First-principles data

Formula	Symmetry	System	Theory	Result
calcium neodymium niobium oxide (Ca₂NdNbO₆)	P2₁/c, No. 14	(001) surface plane	r2SCAN	surface energy σ 1.1 J m⁻²
strontium indium phosphide (SrIn₂P₂)	P6₃/mmc, No. 194	-	HSE06	computed Eg^dir 0.97 eV; computed energy gap including spin-orbit interaction 0.96 eV; mass density 4.79 g/cm³; decomposition energy ΔEd (compound minus competing phases) -61 meV per atom
titanium vanadium carbide (TiVC)	Pnma, No. 62	-	r2SCAN	bulk modulus 192 GPa
lanthanum vanadium oxide (La₃VO₆)	Cmc2₁, No. 36	(110) surface plane	r2SCAN+U	adsorption energy for CO bound to a cationic metal or metalloid centre -0.28 eV